r²SCAN+rVV10//rev-vdW-DF2 predicts that the reaction 3 MoO2Cl2(g) + 4 NH3(g) → Mo(s) + 2 MoOCl3(g) + 2 H2(g) + 2 N2(g) + 4 H2O(g) (remark: this method missed its lab check, putting depositions too far uphill) has a reaction energy without zero-point or thermal corrections of 3.99 eV, a reaction free energy at 200 °C with each gas at 1 bar of 1.38 eV, a reaction free energy at 300 °C with each gas at 1 bar of 0.94 eV and a reaction free energy at 400 °C with each gas at 1 bar of 0.49 eV. rev-vdW-DF2 gives the reaction Mo(PF3)6(g) + 4 SiH2I2(g) → MoSi2(s) + 2 SiI4(g) + 6 PF3(g) + 4 H2(g) (remark: this method missed its lab check, putting depositions too far uphill) a reaction energy without zero-point or thermal corrections of 1.25 eV, a reaction free energy at 200 °C with each gas at 1 bar of -3.86 eV, a reaction free energy at 300 °C with each gas at 1 bar of -4.81 eV and a reaction free energy at 400 °C with each gas at 1 bar of -5.76 eV.